{"formula": "low-cristobalite SiO2(101) (single-silanol coverage: 4.9 nm⁻²)", "case": "band of the Si-O stretch of OH bonded to Si (mixed with the motion of the slab's own bonds; bend of OH bonded to Si; one mode per cell) at the reacting site before the step O-Hf(C5H5)(NMe2)(OH)* + H2O → O-Hf(C5H5)(OH)2* + HNMe2 (earlier: HfCp(NMe2)3 binds at O-H and loses NMe2 as HNMe2, then H2O replaces the grafted group's NMe2 with OH, releasing HNMe2), simulation cell of 1.6 nm²", "xc": "DFT (PBEsol)", "average interatomic distance in the bonds that stretch [angstrom]": 1.641}
{"formula": "β-Si3N4(10-10) with NH2 and NH coverages of 4.5 and 4.5 nm⁻²", "case": "band of the N-H stretch of hydrogen-bonded NH bonded to two Si (one mode per cell) at the reacting site after the step N-H* + SiMe3(NMe2) → N-SiMe3* + HNMe2, simulation cell of 1.3 nm²", "xc": "HSE06-D3(BJ)", "remark": "the product may have lower forms", "average interatomic distance in the bonds that stretch [angstrom]": 1.022}
{"formula": "amorphous InGaZnO4 with 6.9 OH per nm²", "case": "band of the Ga-O stretch of O bonded to Ga and Si (mixed with the Si-O stretch of O bonded to Ga and Si; 2 modes per cell) at the reacting site after the step O-H* + O-SiH3* → (O)2SiH2* + H2 (earlier: SiH3(NiPr2) binds at O-H and loses NiPr2 as HNiPr2), 1.2 nm² cell", "xc": "DFT (PBEsol)", "remark": "one small patch, and a learned potential made the glass; the product may have lower forms", "average interatomic distance in the bonds that stretch [angstrom]": 1.802}